DFT results

With rev-vdW-DF2//r2SCAN+rVV10, we obtain for a neutral Te atom on Ge's site in Ge(110):H (1.36 nm² cell) (remark: r2SCAN+rVV10 missed its lab check; includes a rearrangement of the surface) a segregation energy from the sixth atomic layer to the second atomic layer (negative if favourable) of -0.93 eV.